Calculated properties

Hf2Ni2Ir2ZnAl in P-4m2 | r2SCAN meta-GGA | free-carrier plasma frequency: 4.88 eV | Fermi velocity vF (rms): 5.44 ×10⁵ m/s | product of resistivity and mean free path: 11.5 ×10⁻¹⁶ Ω m² | smallest principal plasma frequency: 4.84 eV | largest principal value of ωp: 4.97 eV | ρ × λ (best axis): 11.2 ×10⁻¹⁶ Ω m²
monoclinic HgRhTeO6 in C2/c | r2SCAN meta-GGA | hole mass mh at 30 degrees from [10−1]: 0.59 m_0 | hole mass mh at 4 degrees from [101]: 3.0 m_0 | hole effective mass along [010]: 8.2 m_0